Compound	Space group	Case	Method	Remark	Atomic volume [Å3/atom]
Mo₂SSe₂Te	P3m1	-	LDA	-	19.8
Hf₄PbGe	I422	-	TM	-	20.7
Fr₂Se₃	Cmc2₁	-	r²SCAN	-	41.2
GaAl3P3Sb	Cm	-3% uniaxial strain along [010]	PBEsol	-	22.0
SrSnSSe	Pmm2	-	PBEsol	-	27.2
InGeSb	P2₁3	-	r²SCAN	-	27.1
K₂PdPt₂Te₄	Fmmm	-	LDA	doubtful: it relaxed to a cell whose proportions differ from the given one's by over 8%	27.5
W₂RuNi	P4/mmm	-	LDA	-	13.5